1. a stack of amorphous HfO2 and amorphous SiO2 between TiN(001) electrodes with 1.7 more O per nm², interface 2 (with the amorphous SiO2): r²SCAN (remark: one small model of the interface) areal density of Ti-O bonds from electrode to oxide 6.9 per nm², mean length of Ti-O bonds from electrode to oxide 1.93 Å